Calculated properties

At the r2SCAN+U, at the ground state's structure level, X1-La$_2$SiO$_5$ shows an estimated depth of Ce³⁺'s 5d level below the conduction band of 0.47 eV. At the r2SCAN+U, at the ground state's structure level, BaGd$_2$Si$_3$O$_{10}$ [P2$_1$/m] shows an estimated depth of Ce³⁺'s 5d level below the conduction band of 0.61 eV. At the PBEsol, at the ground state's structure level, Sr2Y2Hf2O9 [P-3c1] shows an estimated depth of Ce³⁺'s 5d level below the conduction band of 0.72 eV. At the r2SCAN+U, at the ground state's structure level, La$_2$B$_4$O$_9$ [P$\bar{1}$] shows an estimated depth of Ce³⁺'s 5d level below the conduction band of 0.87 eV. At the r2SCAN+U, at the ground state's structure level, YF3 [P-3c1] shows an estimated depth of Ce³⁺'s 5d level below the conduction band of 1.32 eV. According to r2SCAN+U, at the ground state's structure, Lu4Hf3O12 [P-1] has an estimated depth of Ce³⁺'s 5d level below the conduction band of 0.69 eV. According to r2SCAN+U, at the ground state's structure, Gd3AlO6 [Cmc21] has an estimated depth of Ce³⁺'s 5d level below the conduction band of 0.57 eV. At the r2SCAN+U, at the ground state's structure level, KLaSiO4 [Pnma] shows an estimated depth of Ce³⁺'s 5d level below the conduction band of 0.88 eV. According to r2SCAN+U, at the ground state's structure, the lanthanum aluminum sulfide La$_9$Al$_5$S$_{21}$ [R3] has an estimated depth of Ce³⁺'s 5d level below the conduction band of 0.34 eV. At the r2SCAN+U, at the ground state's structure level, CaAlO(BO$_3$) [Ccc2] shows an estimated depth of Ce³⁺'s 5d level below the conduction band of 0.73 eV. At the r2SCAN+U, at the ground state's structure level, the sodium gadolinium iodide NaGdI$_4$ [P2/c] shows an estimated depth of Ce³⁺'s 5d level below the conduction band of 0.50 eV. At the r2SCAN+U, at the ground state's structure level, BaSO$_4$ [Pnma] shows an estimated depth of Ce³⁺'s 5d level below the conduction band of 2.35 eV.